{"formula": "Ca5Ge3O11 (100) surface", "sg": "P-1, No. 2", "xc": "r2SCAN", "γ_surf [J m⁻²]": 0.83}